hexagonal SrPd3Ag2 in No. 191
functional: r²SCAN
phonon cutoff energy: 30 meV

trigonal Rh3Zn2Sn in No. 164
functional: r²SCAN
phonon cutoff energy: 30 meV

orthorhombic Ru3Al2B2 in No. 65
functional: r²SCAN
phonon cutoff energy: 100 meV

Y3Rh2PdSn3 in P-62m
functional: PBEsol+SOC
phonon cutoff energy: 25 meV